DFT-PBEsol gives the (11-20) N2YZr surface [R-3m] (film 13.2 angstroms in thickness) a surface energy of 2.63 J/m².
DFT-r2SCAN predicts that Ag6CrMoS8 [Amm2] has a net moment of 0.12 μB per atom.